Computed values

With rev-vdW-DF2, we obtain for the reaction Si2H6* → 2 SiH3* on Ni-terminated δ-Ni2Si(100) (axes b < a < c) precovered with 5.7 Cl per nm² (supercell area of 1.05 nm²) (remark: a lower path, on which other bonds change too, may exist) a Si-Si distance in the transition state (breaking bond) of 3.35 Å, a magnitude of the transition state's imaginary frequency (rigid slab) of 52 cm-1, a net Bader charge on the adsorbate in the transition state of 0.27 e and a zero-point correction to the forward barrier of -0.05 eV.
Calculations on Zr on La's site next to interstitial H in hexagonal La2O3 in P-3m1 (charge +1, spin 1/2, about C1 symmetry, nucleus: La with 7 O at 2.34 to 2.84 Å, 4.78 Å from the atom with the most spin) with PBEsol on HSE06 geometries (remark: hardly checked against measurements for such a metal; this charge is never the stable one; the isotropic part lacks core polarization) yield an isotropic ¹³⁹La hyperfine coupling a of 51.6 MHz and an axial ¹³⁹La hyperfine coupling b (A∥ = a + 2b) of -0.76 MHz.
Calculations on a Hf atom (in C8H25HfN4; bonded to 4 N, and to 2 O of the surface) of reacted Hf(NMe2)4 (split into C6H18HfN3 (on O) and C2H7N (with H from the slab, with no bond to the surface)) on (10-10) surface of GaN with one OH group bound to each outermost gallium atom and one hydrogen atom to each outermost nitrogen atom (at a coverage of 1.01/nm²) with PBEsol ΔSCF on r2SCAN+rVV10 geometries (remark: not checked against measurements; other products may be lower; less sure for a transition metal in a compound) yield a core-level Hf 4f7/2 binding-energy shift (relative to Hf bonded to 4 N in gaseous Hf(NMe2)4) of -0.53 eV.
With HISS, we obtain for hydrogen in an interstitial position (H_i) in ZnSe (spin-polarized, total moment 0 μB at charge state +1 and 1 μB at charge state 0) (remark: a lower electronic state was found; one charge is never the lowest (negative U); such values missed their lab check) a relaxation energy (charge +1, from the geometry of charge 0) of 3.19 eV.
Calculations on a titanium monovacancy (VTi) in antiferrodistortive TiSrO3 (total magnetic moment 1 μB for q = -1 and 0 μB for q = -2, metastable configuration at q = -1) with HSE06 hybrid DFT (remark: one charge is never the lowest (negative U); depends on the cell's size; the host itself traps this carrier about as well; may include a distortion of the host itself) yield a transition level above valence band (-1/-2) of 0.49 eV and a transition level below conduction band (-1/-2) of 2.87 eV.
Calculations on N on O's site next to Zr on Al's site in alpha-Al2O3 in R-3c (charge +1, spin 1/2, about C1 symmetry, nucleus: O with 4 Al at 1.87 to 2.00 Å, 2.73 Å from the atom with the most spin) with r2SCAN on HSE06 geometries yield a quadrupole coupling eQVzz/h of ¹⁷O of 2.14 MHz and a net spin on the atom (in its Voronoi cell) of 0.021 electrons.
Calculations on the reaction O-H* + SnI4 → O-SnI3* + HI (first ligand exchange) on OH-covered bixbyite In2O3(111), bridging OH site density 3.4 per nm² (1.78 nm² supercell) with rev-vdW-DF2//r2SCAN+rVV10 (remark: not checked against measurements) yield an adsorption energy before reaction (negative if bound) of -1.27 eV, a reaction energy (from the separated reactants to the separated products) of 0.26 eV, a reaction energy (from the separated reactants to the separated products, at the best site found) of -0.08 eV, a reaction energy (from the separated reactants to the adsorbed products, before desorption) of -0.08 eV and a desorption energy of the gaseous product of 0.34 eV.
Calculations on copper replacing ruthenium (CuRu) in Al3Ru2 in I4/mmm, no. 139 with r2SCAN meta-GGA yield a Bader charge of Cu of -1.00 e, a magnetic moment of Cu of 0 μB, a relaxation volume of 0.2 Å³, a shortest Cu-Al distance of 2.58 Å and a shortest Cu-Ru distance of 2.86 Å.
With RPBE//r2SCAN+rVV10, we obtain for the etch step (*N)(*O)2SiF + HF(g) + H2O(g) → (*N)(*O)SiF2 + *OH + H2O(g) (HF breaking the Si-O back bond, with H2O as the proton's relay) on amorphous Si2N2O with 1.7 NH2, 3.4 OH and 3.4 NH per nm² (at the Si that starts bonded to F at 1.59, O at 1.62, O at 1.62 and N at 1.70 Å, whose 1.62 Å bond breaks, 1.18 nm² cell) (remark: not checked against measurements; a better way to the gas may need less; its edge-sharing tetrahedra may be unusually reactive; one patch of a glass that a learned potential made; one site of one small amorphous model; the surface is metastable, as it has a lower form) a desorption energy of the gaseous product of 0.27 eV.
Calculations on gold replacing hafnium (AuHf) in ordered Hf0.5Zr0.5O2 in Pc, no. 7 (polar orthorhombic phase, Hf and Zr in alternate (001) planes, charge 0, spin 1/2, about C1 symmetry, nucleus: O with 2 Zr at 2.07 to 2.16 Å and 1 Hf at 2.12 Å, 4.45 Å from the atom with the most spin) with PBEsol on HSE06 geometries yield an isotropic ¹⁷O hyperfine coupling a of -16.5 MHz, an axial ¹⁷O hyperfine coupling b (A∥ = a + 2b) of -10.1 MHz, a quadrupole coupling eQVzz/h of ¹⁷O of -1.64 MHz and a net spin on the atom (in its Voronoi cell) of 0.067 electrons.
With LAK on r2SCAN geometries, we obtain for carbon-doped AlP (F-43m) with a dopant concentration of 3.8×10²⁰ atoms/cm³ (1.56% of the phosphorus replaced) (periodic dopants in charge state q = 0, undoped lattice parameters from r2SCAN, w/o SOC) (remark: the same calculation in HSE06 missed its lab check) an optical effective mass of the holes of 0.675 m_e and a unscreened plasma energy of 0.881 eV.
With r2SCAN+rVV10, we obtain for a free-standing (101) slab of polar orthorhombic (Pca21) ZrO2 with 8 cation layers (polar axis along c, 3 O replaced by NH on each surface per 37 Å² cell) (remark: not checked against measurements; it may have no barrier to the lower form; only metastable) an effective coordination number in cation layer 1 (counted from the polarization's positive face) of 4.8, an effective coordination number in cation layer 2 (counted from the polarization's positive face) of 6.1, an effective coordination number in cation layer 3 (counted from the polarization's positive face) of 6.3, an effective coordination number in cation layer 4 (counted from the polarization's positive face) of 6.1, an effective coordination number in cation layer 5 (counted from the polarization's positive face) of 6.0 and an effective coordination number in cation layer 6 (counted from the polarization's positive face) of 6.6.
Calculations on the aqueous equilibrium [Ag(H2O)5]⁺ + C10H12N2O8⁴⁻ ⇌ [Ag(C10H12N2O8)(H2O)]³⁻ + 4 H2O (ligand, in any protonation state: ethylenediaminetetraacetate) with r2SCAN-D4/SMD//B3LYP-D4 with no outer waters (remark: the same calculation in ωB97M-V/SMD missed its lab check; the method's mean absolute error on like measurements is 10.1 log units; a structure keeps a stray imaginary mode) yield a log10 of the binding constant at 25 °C of 22.5.
Calculations on substitutional B on the W site in amorphous W4N (avg. over sites) with RPBE on r2SCAN geometries (remark: not checked against measurements; a learned potential made the glass; some hops don't start from their lowest state; sites were chosen for an easy hop of the host's atom) yield a binding energy to a neighbouring W vacancy (positive if they attract) of -0.32 eV, a barrier to hop into a neighbouring W vacancy of 0.66 eV and an activation energy of the vacancy hop relative to W's own (barrier difference less binding) of -0.03 eV.
Calculations on F on O's site in amorphous In-Zn oxide (In:Zn = 2:1) (at an O site originally bonded to Zn at 1.90 Å, In at 2.05 Å, In at 2.08 Å) with HSE06 (relaxed in HSE06) (remark: a learned potential made the glass; not checked against measurements; one site in one model; includes a lasting rearrangement of the glass) yield a Fermi level, counted upwards from the conduction band minimum, at which the ion takes two electrons and parts into a neutral O vacancy and a distant ion (charge +1) of 0.63 eV.
Calculations on the reaction Al* + F* + CH3COOH(g) → Al(CH3COO)* + HF(g) at a top Al atom (originally bonded to 6 F) on sixfold-coordinated site on the α-AlF3 (01-12) surface (1.92 nm² supercell) with rev-vdW-DF2//r2SCAN+rVV10 (remark: not checked against measurements) yield a reaction energy of the ligand's uptake of -1.12 eV.
With HSE06 on r2SCAN geometries, we obtain for a Ga atom (bonded to 4 O; to 5 O without the defect; 2.30 Å from the defect) at an O vacancy with one H 2.3 Å away (charge -1; as H on metal; the missing O was bonded to 1 In and 3 Ga; the metals nearest to the vacant site are Ga at 1.6 Å, Ga at 1.7 Å, Ga at 2.3 Å, In at 2.7 Å and Ga at 3.3 Å) in a-InGaO (In:Ga = 1:2) (remark: such values missed their lab check; a learned potential made the glass; metals trap two of the electrons, and in HSE06 such forms are almost never as stable as charge +1) a quadrupole coupling C_Q of ⁷¹Ga of 32.1 MHz.
With HISS, we obtain for Nb replacing Hf near the interface of an amorphous HfO2 layer on amorphous SiO2 (0.2 Å into the amorphous HfO2 from interface 2, at a site bonded to 7 O, Fermi level at the VBM of amorphous HfO2, against bcc Nb and hcp Hf) (remark: one site in one model; not converged with the cell's size; a hybrid's energy for a metal is a doubtful reference; not checked against measurements) a formation energy (charge -1) of 7.76 eV and a formation energy (charge -2) of 13.03 eV.
Calculations on a bilayer of GaSe-type GaInS2 (S-Ga-In-S from the bottom) on GaSe midway between AbbA BccB and AbbA CaaC stacking (sites lettered from the bottom, anions in capitals, strained to a common lattice) with rev-vdW-DF2 (remark: not checked against measurements; sensitive to the choice of valence shells) yield an energy relative to AbbA BccB stacking of 16.33 meV per unit cell and an interlayer spacing between the facing atomic planes of 3.259 Å.
Calculations on an N atom (in C2H6N; bonded to 2 C, and to Si of the surface) of reacted Ti(NMe2)4 (split into C6H18N3Ti (on N and Si) and C2H6N (on Si)) on clean (0001) surface of β-Si3N4 (at a coverage of 0.67/nm²) with HSE06 ΔSCF on r2SCAN+rVV10 geometries (remark: not checked against measurements; the surface is metastable, as it has a lower form; other products may be lower) yield a core-level N 1s binding-energy shift (relative to N bonded to 2 C and Ti in gaseous Ti(NMe2)4) of 0.94 eV.
Calculations on V_O with added N near the a-SiO2/a-InGaZnO4 interface (0.8 Å from interface 1 on the amorphous InGaZnO4 side) with r2SCAN meta-GGA (remark: one site in one model; a lower structure may be missing; includes a wider rearrangement of the stack; an unsure charge correction; not checked against measurements) yield a binding energy (positive if bound) relative to a free N atom (Fermi level at the VBM of amorphous InGaZnO4) of 7.46 eV and a binding energy (positive if bound) relative to a free N atom (Fermi level at mid-gap of amorphous InGaZnO4) of 5.19 eV.
Calculations on an O atom (bonded to 4 Zn; to 1 Ga and 2 Zn without the defect; 3.64 Å from the defect) at interstitial H (charge -1; as a hydroxyl; nearest metals Ga at 2.4 Å, Ga at 2.5 Å, Zn at 2.8 Å, Ga at 2.8 Å and Zn at 3.3 Å) in a-GaZnO (Ga:Zn = 1:2) with r2SCAN meta-GGA (remark: such values missed their lab check; a learned potential made the glass; it may ionize in a larger cell; metals trap two of the electrons, and in HSE06 such forms are almost never as stable as charge +1; includes a lasting rearrangement of the glass) yield a quadrupole coupling C_Q of ¹⁷O of 2.93 MHz and a field-gradient asymmetry η of 0.61.
With rev-vdW-DF2, we obtain for an ordered monolayer of the thiol C7H8S (R-SH → RS* + H*, R = benzyl, H* on a surface anion) on bare rutile TiO2(110) (remark: not checked against measurements; sensitive to the slab's thickness; a small difference, which magnifies errors; at one density or more, not every molecule is bonded to the surface; at one density or more, protons moved, so the layer isn't quite the equation's product) a reaction energy per added molecule (on going from 3.49 to 5.23 per nm², negative if favourable) of -0.3 eV.
With rev-vdW-DF2, we obtain for inward diffusion of N at the Ru(10-11) surface (the most weakly bound atom of an adsorbed layer of 10.6 N atoms/nm² (7 per cell), with the others left on the surface, from its most stable site on the surface to that up to 2.15 Å deep) (remark: not checked against measurements; metastable, as a structure with two adatoms bonded lies lower; the highest saddle may be that of a move along the surface) an overall barrier (without zero-point energy) of 1.42 eV, a zero-point correction to the barrier of 0 eV and a rate prefactor (300 °C) of 4.5e+12 s⁻¹.
With PBEsol on r2SCAN geometries, we obtain for a neutral titanium monovacancy (VTi) in TiC in Fm-3m, no. 225 (remark: not checked against measurements; the vacancy reconstructs) a formation energy (against bulk Ti) of 5.80 eV.
With ωB97M-V//r2SCAN+rVV10, we obtain for the reaction O-SbBr2* + H2O → O-SbBr(OH)* + HBr (co-reactant's ligand exchange; following O-H* + SbBr3 → O-SbBr2* + HBr; the grafted Sb is bonded to one O of the surface) on α-cristobalite SiO2(101) terminated by 4.9 non-geminal single silanol groups per nm² (1.63 nm² supercell) (remark: not checked against measurements) an adsorption energy before reaction (negative if bound) of -0.67 eV, a reaction energy (from the separated reactants to the separated products) of 0.54 eV, a reaction energy (from the separated reactants to the adsorbed products, before desorption) of 0.27 eV and a desorption energy of the gaseous product of 0.27 eV.
Calculations on heavily carbon-doped BP (F-43m, 2.7×10²¹ dopant atoms/cm³ on 6.25% of the boron sites) (periodic dopants in charge state q = 0, undoped lattice parameters from r2SCAN, w/o SOC) with LAK on r2SCAN geometries (remark: the same calculation in HSE06 missed its lab check) yield a calculated change in the band gap (undoped host with as many electrons in jellium) of -0.023 eV, an optical effective mass (undoped host with as many electrons in jellium) of 0.451 m_e and a unscreened plasma energy (undoped host with as many electrons in jellium) of 2.86 eV.
Calculations on one impact of a neutral 5 eV H atom on bare Si0.5Ge0.5(100), with buckled dimers (p(2×2)) (incident along the normal, on a line that passes 0.80 Å from Ge at the top and 1.81 Å from Ge 1.5 Å below the top, slab at 0 K, depths below the host's highest atom, negative above it) with r2SCAN molecular dynamics (remark: one trajectory, not a mean) yield a kinetic energy of the slab (at 80.1 fs) of 0.10 eV.
With r2SCAN on HSE06 geometries, we obtain for bromine replacing oxygen (BrO) in beta-Ga2O3 (charge +2, spin 1/2, on the O site with 3 Ga at a mean 1.91 Å, about C1 symmetry, nucleus: Ga with 5 O at 1.90 to 2.05 Å and 1 Br at 2.64 Å, 4.91 Å from the atom with the most spin) (remark: this charge is never the stable one; the isotropic part lacks core polarization; in a test radical the isotropic part was over 25% off the all-electron value) an isotropic ⁶⁹Ga hyperfine coupling a of -24.9 MHz and an axial ⁶⁹Ga hyperfine coupling b (A∥ = a + 2b) of 3.25 MHz.
With r2SCAN meta-GGA, we obtain for wurtzite GaN co-doped with Be (12.5% of cation sites) and Hf (12.5% of cation sites) (no applied stress, one quasirandom Ga36Be6Hf6N48 supercell, lowest-energy route found for polarity inversion of 48 f.u., path unconstrained) (remark: not checked against measurements) a switching barrier of 84.7 meV per formula unit.
With HSE06 on r2SCAN geometries, we obtain for an O atom (bonded to 2 In and 1 Ga; 3.35 Å from the defect) at interstitial H (charge -1; as H on metal; nearest metals In at 1.8 Å, In at 2.0 Å, In at 3.0 Å, In at 3.4 Å and Ga at 3.5 Å) in amorphous In-Ga oxide (In:Ga = 2:1) (remark: such values missed their lab check; a learned potential made the glass; usually not the lowest form at this charge; includes a lasting rearrangement of the glass) a quadrupole coupling C_Q of ¹⁷O of 5.79 MHz.
With HSE06 on r2SCAN geometries, we obtain for P-site Si in the core of the 30° P-core Shockley partial in InP in F-43m, no. 216 (Burgers vector 1/6⟨112⟩, line along ⟨110⟩, glide plane (111), core structure: glide set, with its core atoms paired along the line, one defect per 16.7 Å of line) (remark: the same calculation in r2SCAN missed its lab check in Si; includes the potential of a charged line, which depends on the cell) a binding energy to the dislocation (positive if they attract, Fermi level 0.55 eV above the valence band) of 0.73 eV and a binding energy to the dislocation (positive if they attract, Fermi level 1.29 eV above the valence band) of 0.73 eV.